Computed values

[r²SCAN+SOC] MoTa3N4 (P2/m): density of states within about 0.4 eV of the Fermi level = 0.338 states/eV per atom
[DFT-HSE06] CsCl-type CuPd: density of states within about 0.4 eV of the Fermi level = 0.381 states/eV per atom
[DFT-PBEsol] NpCo2 (Fd-3m), La substituting for Np, 25% La (remark: doubtful): density of states within about 0.4 eV of the Fermi level = 1.840 states/eV per atom, spin polarisation near the Fermi level = 49.68 %, net spin moment of the cell = 5.608 μB, largest spin moment on one atom = 2.512 μB
[DFT-r2SCAN] ZnBa4 (I4/m): density of states within about 0.4 eV of the Fermi level = 1.153 states/eV per atom
[optB86b-vdW] Mo3Ta2 (I4/mmm), substitutional Re on the Mo site (14-fold site), 1 out of 15: density of states within about 0.4 eV of the Fermi level = 0.518 states/eV per atom
[DFT-PBEsol] ThIrSi3 (I4mm), neutral Si-on-Ir antisite, under -2% of biaxial strain in the (001) plane (on the ordered crystal's own axes), 25-atom cell: density of states within about 0.4 eV of the Fermi level = 0.470 states/eV per atom
[SCAN] Zr3CN2 (P-6m2): density of states within about 0.4 eV of the Fermi level = 0.251 states/eV per atom
[DFT-r2SCAN] Hf4In2ScN7 (C2/m), neutral vacant N site (next to 6 Hf), 28-site supercell: density of states within about 0.4 eV of the Fermi level = 0.266 states/eV per atom